DD-r2SCAN gives substitutional Ti on the Hf site in monoclinic hafnium(IV) oxide (#14) (N↑ − N↓ equivalent to 1 μB at q = -1 and 2 μB at q = -2) (remark: the host also self-traps holes; such values missed their lab check) a FWHM at 0 K of the luminescence from hole capture by a centre of charge -2 of 0.58 eV.

r²SCAN predicts that substitutional P on the O site in sapphire (aluminum(III) oxide) (N↑ − N↓ equivalent to 1 μB at q = +4 and 0 μB at q = +3) (remark: it has rearranged away from the named sites; an unsure charge correction; such values missed their lab check) has an emission FWHM at 0 K for electron capture in charge state +4 of 0.70 eV.

HSE06 gives an interstitial Ir atom in 4H-carborundum (#186) (spin state with total moment 1 μB for defect charge +2 and 0 μB for defect charge +1, metastable form of the defect at charge +1) (remark: one charge is never the lowest (negative U); a lower electronic state was found; such values missed their lab check) an emission FWHM at 0 K for electron capture in charge state +2 of 0.30 eV and a FWHM at 0 K of the luminescence from hole capture by a centre of charge +1 of 0.35 eV.

DD-r2SCAN predicts that Au on Si's site in beta-Si3N4 (P63/m) (net spin 2 μB at charge +1 and 1 μB at charge 0) (remark: the spin is unsure; such values missed their lab check) has an emission FWHM at 0 K for electron capture in charge state +1 of 0.56 eV.

HISS gives an O vacancy in β-gallium sesquioxide (4-coordinate O site, mean O–Ga bond length 2.01 Å, spin-only moments 0 μB (charge +2) and 1 μB (charge +1), charge +1 in a higher-lying local minimum) (remark: one charge is never the lowest (negative U); the host also self-traps holes; such values missed their lab check) a FWHM at 0 K of the luminescence from hole capture by a centre of charge +1 of 0.56 eV.

HSE06 predicts that an interstitial Ir atom in alpha-quartz silicon(IV) oxide (N↑ − N↓ equivalent to 1 μB at q = 0 and 0 μB at q = -1) (remark: such values missed their lab check) has an emission FWHM at 0 K for electron capture in charge state 0 of 0.53 eV and a FWHM at 0 K of the luminescence from hole capture by a centre of charge -1 of 0.54 eV.

DD-r2SCAN gives substitutional Sb in carbon (#227) (N↑ − N↓ equivalent to 0 μB at q = +1 and 1 μB at q = 0) (remark: such values missed their lab check) an emission FWHM at 0 K for electron capture in charge state +1 of 0.07 eV and a FWHM at 0 K of the luminescence from hole capture by a centre of charge 0 of 0.27 eV.

HISS gives substitutional Sc on the Ga site adjacent to an interstitial H atom in alpha-gallium mononitride (N↑ − N↓ equivalent to 1 μB at q = 0 and 0 μB at q = -1) (remark: one charge is never the lowest (negative U); the pair isn't bound at some charges; such values missed their lab check) an emission FWHM at 0 K for electron capture in charge state 0 of 0.61 eV and a FWHM at 0 K of the luminescence from hole capture by a centre of charge -1 of 0.46 eV.

HISS gives substitutional O in diamond-cubic germanium (#227) (N↑ − N↓ equivalent to 1 μB at q = -1 and 0 μB at q = -2) (remark: it has rearranged away from the named sites; such values missed their lab check) an emission FWHM at 0 K for electron capture in charge state -1 of 0.10 eV and a FWHM at 0 K of the luminescence from hole capture by a centre of charge -2 of 0.11 eV.

r²SCAN predicts that substitutional S adjacent to substitutional Sn in diamond cubic elemental silicon (#227) (N↑ − N↓ equivalent to 0 μB at q = +2 and 1 μB at q = +1) (remark: such values missed their lab check) has an emission FWHM at 0 K for electron capture in charge state +2 of 0.06 eV and a FWHM at 0 K of the luminescence from hole capture by a centre of charge +1 of 0.07 eV.

HSE06 predicts that Te on O's site in monoclinic ZrO2 (P21/c) (on the O site with 4 Zr neighbours at a mean 2.21 Å, net spin 1 μB at charge +3 and 0 μB at charge +2, in a metastable form at charge +2) (remark: it has rearranged away from the named sites; one charge is never the lowest (negative U); the host also self-traps holes; such values missed their lab check) has a FWHM at 0 K of the luminescence from hole capture by a centre of charge +2 of 0.48 eV.